Simulation summary

compound & system & theory & remark & activation energy from the local Arrhenius slope for gaseous product desorption at 250 °C [eV] & log10(k_des/s⁻¹) of the gaseous product at 250 °C \\
\hline
amorphous HfO2 with 6.7 OH per nm² & reaction O-H* + EtI → O-C2H5* + HI (EtI = iodoethane), 1.19 nm² cell, gas at 10 Pa & transition-state theory on HSE06-D3(BJ)//r²SCAN+rVV10 & not checked against measurements; one patch of a glass that a learned potential made & 0.51 & 10.2 \\
non-crystalline Al2O3 with 7.2 surface OH groups per square nanometer & reaction O-H* + Ru(EtCp)2 → O-Ru(EtCp)* + EtCpH (Ru(EtCp)2 = bis(ethylcyclopentadienyl)ruthenium) at a full inhibitor layer of acetylacetone (enol) (bound by Hacac + OH* → C5H7O2* + H2O; 3.6 per nm²), less one molecule per cell,, lateral cell area 1.11 nm², under 10 Pa of gas & transition-state theory on optB88-vdW//r²SCAN+rVV10 & not checked against measurements; one patch of a glass that a learned potential made; the separated products may be too high; the slab has a lower form; with estimated vibrations & 0.86 & 11.9 \\
non-crystalline TiO2 with 4.1 surface OH groups per square nanometer & reaction O-H* + MoO2(acac)2 → O-MoO2(acac)* + Hacac (MoO2(acac)2 = bis(acetylacetonato)dioxomolybdenum), lateral cell area 1.46 nm², under 10 Pa of gas & transition-state theory on rev-vdW-DF2//r²SCAN+rVV10 & not checked against measurements; a lower, reacted state exists; one patch of a glass that a learned potential made; with estimated vibrations & 0.73 & 10.9 \\
methylated amorphous SiO2 as a model for SiOCH, with 2.8 Si–CH3 nm⁻² and 1.4 OH nm⁻² & reaction O-H* + Ru(EtCp)2 → O-Ru(EtCp)* + EtCpH (Ru(EtCp)2 = bis(ethylcyclopentadienyl)ruthenium) at a full inhibitor layer of bis(dimethylamino)dimethylsilane (bound by SiMe2(NMe2)2 + H* → SiC4H12N* + C2H7N; 0.7 per nm²), lateral cell area 1.45 nm², under 10 Pa of gas & transition-state theory on ωB97M-V//r²SCAN+rVV10 & not checked against measurements; one patch of a glass that a learned potential made; the slab may have a lower form; with estimated vibrations & 1.19 & 7.8 \\